hybrid DFT (HSE06) gives an O vacancy near the interface of amorphous HfO2 on amorphous InGa3Zn2O8 (6.3 Å into the amorphous InGa3Zn2O8 from interface 1, at a site bonded to 2 Ga + 1 In) (remark: one site in one model; a metastable level; the glass itself may hold the carrier; a nearby site is lower; a lower state of another sort isn't counted; a lower structure may be missing; this method missed its lab check) a +2/+1 CTL referenced to the VBM of amorphous InGa3Zn2O8 of 2.75 eV, an EC − Et (+2/+1, a-InGa3Zn2O8) of 0.11 eV, a +2/+1 CTL referenced to the VBM of amorphous HfO2 of 2.38 eV and an EC − Et (+2/+1, a-HfO2) of 3.18 eV. HISS gives Sn on Ga's site with added H near the interface of amorphous Al2O3 on amorphous InGa3Zn2O8 (6.3 Å into the amorphous InGa3Zn2O8 from interface 1) (remark: one site in one model; a metastable level in HSE06; the same calculation in HSE06 missed its lab check) a +1/0 CTL referenced to the VBM of amorphous InGa3Zn2O8 of 2.70 eV.